Computed values

- otherwise H-covered 4H-SiC(000-1) with bilayer steps, reaction SiH2Cl* + H* → SiH2* + HCl(g) (elimination from an adsorbed fragment; the group's Cl leaves with the other site's H, and its Si atom bonds to that site) at an atom of a step's edge and the lower terrace's nearest (Si-SiH2Cl and C-H), 2.62 nm² cell: RPBE//r2SCAN+rVV10 (remark: not checked against measurements) activation energy barrier (Ea) 3.24 eV, ΔE‡_rev (adsorbed products) 1.77 eV
- α-cristobalite SiO2(101) with 4.9 single silanols per nm², reaction O-SiH2I* + O3 → O-SiHI(OOOH)* (oxidant's insertion; following O-H* + SiH2I2 → O-SiH2I* + HI; the grafted Si is bonded to one O of the surface), 1.63 nm² cell: RPBE//r2SCAN+rVV10 (remark: not checked against measurements; one determinant describes ozone poorly) activation barrier from the adsorbed state 0.26 eV, apparent barrier referenced to separated reactants 0.32 eV, activation energy of the reverse reaction 3.24 eV, max(Ej − Ei) over all states i and later states j of the reaction path 0.32 eV
- amorphous Si3N4 with 4.3 NH2 and 4.3 NH per nm², reaction [C2H3O2]* + Hf(OtBu)4 → OtBu* + [C2H3O2]Hf(OtBu)3 (Hf(OtBu)4 = tetrakis(tert-butoxo)hafnium) at a full inhibitor layer of acetic acid (bound by AcOH + NH2* → C2H3O2* + NH3; 4.3 per nm²), 1.16 nm² cell: HSE06-D3(BJ)//r2SCAN+rVV10 (remark: not checked against measurements; a higher saddle may lie on the way; crowded by its periodic images; from a constrained structure, not a true saddle; its edge-sharing tetrahedra may be unusually reactive; one patch of a glass that a learned potential made; the slab has a lower form) Ea from the adsorbed state 3.03 eV
- H/Si(001)-(2×1) with unrebonded SB-type steps, reaction SiHCl3(g) + H* → SiHCl2* + HCl(g) (exchange with a surface group; the two bonds swap partners) at a surface Si atom at a step's edge, 4.73 nm² cell: HSE06-D3(BJ)//r2SCAN+rVV10 (remark: not checked against measurements) activation barrier from the adsorbed state 2.33 eV, apparent barrier referenced to separated reactants 1.88 eV, ΔE‡_rev (adsorbed products) 1.54 eV, overall reaction barrier, maximum energy rise from any state to a subsequent state, including product desorption 2.33 eV
- Si₀.₅Ge₀.₅(100)-(2×1), with one H on each dimer atom, etch step F2(g) → F (on a further Si and a further Ge) + F (on its neighbour Si), with the surface's Si-Ge parted (the first reaction of F2 near the Ge-Si dimer bond of (*Ge)2(*SiH)GeH), 1.22 nm² cell: r2SCAN+rVV10 (remark: this method missed its lab check on barriers; another bond may react more easily; no saddle was found; one random arrangement of the alloy) forward activation energy, relative to the initial state (IS) 0.00 eV
- OH-terminated amorphous TiO₂ (4.1 OH nm⁻²), reaction OH* + Hacac → acac* + H2O (Hacac = acetylacetone (enol)), 1.46 nm² cell: ωB97M-V//r2SCAN+rVV10 (remark: r2SCAN+rVV10 missed its lab check on barriers; one patch of a glass that a learned potential made) Ea from the adsorbed state 0.03 eV, transition-state energy referenced to the reactants at infinite separation -1.19 eV
- TiN (100), bare, reaction Ru(dmbd)(CO)3 → Ru(dmbd)(CO)2* + CO* (Ru(dmbd)(CO)3 = tricarbonyl(2,3-dimethylbutadiene)ruthenium) at a full inhibitor layer of 3-hexyne (bound by hexyne → C6H9* + ½ H2; 2.8 per nm²), 1.78 nm² cell: r2SCAN+rVV10 (remark: not checked against measurements; an unconfirmed saddle; its electronic state is in doubt) Ea from the adsorbed state 2.14 eV
- bare Ti(0001), reaction MoCl5 → MoCl4* + Cl* (dissociative adsorption), 1.19 nm² cell: r2SCAN+rVV10 (remark: this method missed its lab check on barriers; r2SCAN+rVV10's magnetism here may be an artefact) activation barrier from the adsorbed state 0.11 eV, apparent barrier referenced to separated reactants -8.75 eV, activation energy of the reverse reaction 2.00 eV
- OH-terminated amorphous HfO₂ (6.7 OH nm⁻²), reaction OH* + PhSH → SPh* + H2O (PhSH = benzenethiol), 1.19 nm² cell: HSE06-D3(BJ)//r2SCAN+rVV10 (remark: r2SCAN+rVV10 missed its lab check on barriers; an approximate top, which may be no true saddle; one patch of a glass that a learned potential made) Ea from the adsorbed state 0.09 eV, transition-state energy referenced to the reactants at infinite separation -1.17 eV
- hydroxylated monoclinic ZrO₂(1̄11) facet bearing 4.5 bridging OH groups per square nanometer, reaction C2H3O2* + H2 → AcOH + H* at a full inhibitor layer of acetic acid (bound by AcOH + OH* → C2H3O2* + H2O; 4.5 per nm²), 1.33 nm² cell: r2SCAN+rVV10 (remark: this method missed its lab check on layers' densities and losses; an unconfirmed saddle) Ea from the adsorbed state 1.16 eV, transition-state energy referenced to the reactants at infinite separation 0.94 eV
- H-terminated In₀.₂₅Ga₀.₇₅N(0001̄), reaction Mg(C5H5)2(g) + H* → MgC5H5* + C5H6(g) (exchange with a surface group; the molecule's C atom bonds to the surface group's H atom, and the rest of the molecule stays on the surface) at a surface N atom, H on three top atoms in four, 1.11 nm² cell: rev-vdW-DF2//r2SCAN+rVV10 (remark: not checked against measurements; a higher saddle may lie on the way; a lower path may exist; one random arrangement of the alloy) activation barrier from the adsorbed state 2.31 eV, apparent barrier referenced to separated reactants 1.30 eV, ΔE‡_rev (adsorbed products) 1.70 eV, overall reaction barrier, maximum energy rise from any state to a subsequent state, including product desorption 2.31 eV
- clean copper (111) surface, reaction Ru(EtCp)(dmpd) → C14H19Ru* + H* (by C-H scission; Ru(EtCp)(dmpd) = (2,4-dimethylpentadienyl)(ethylcyclopentadienyl)ruthenium), 0.88 nm² cell: optB88-vdW//r2SCAN+rVV10 (remark: r2SCAN+rVV10 missed its lab check on barriers; crowded by its periodic images) Ea from the adsorbed state 1.34 eV, transition-state energy referenced to the reactants at infinite separation 0.19 eV